DFT-r2SCAN run on Cd2SSe (I-42d) finished: bulk modulus = 56 GPa
PET-OMat-S (machine-learned potential) run on lanthanum cobalt carbide (LaCoC) (P2_1/c, #14) finished: bulk modulus = 111 GPa
DFT-r2SCAN run on Al5 As1 Ga1 P5 (P1, #1) finished: bulk modulus = 87 GPa
PET-MAD-S 1.6 (machine-learned potential) run on Ba-Sr-Pd compound BaSr3Pd (Cmc2_1, #36) finished: bulk modulus = 16 GPa
DFT-PBEsol run on Au1 Ba2 I1 O2 (R-3m, #166) finished: bulk modulus = 43 GPa
r2SCAN+rVV10 run on Mn1 Pt1 S1 Se3 (Pm, #6) finished: bulk modulus = 38 GPa
PET-OMAD-S (machine-learned potential) run on C1 Hf3 N4 Zr2 (I4/mmm, #139) finished: bulk modulus = 251 GPa
SevenNet-0 (machine-learned potential) run on calcium nickel silicide (CaNiSi2) (P6_3/mmc, #194) finished: bulk modulus = 72 GPa
DFT-PBEsol run on Zr-In-Ga compound Zr2InGa2 (P4/mbm, #127) finished: bulk modulus = 116 GPa
DFT-r2SCAN run on ordered Ba0.5Ca1.5AuO2Cl (Pm, #6) finished: bulk modulus = 57 GPa
DFT-PBEsol run on barium aluminum gallium oxide (BaAl3GaO7) (P6_3, #173) finished: bulk modulus = 156 GPa
PET-MAD-S 1.6 (machine-learned potential) run on ordered NbRhAs0.25P0.75 (Pm, #6) finished: bulk modulus = 206 GPa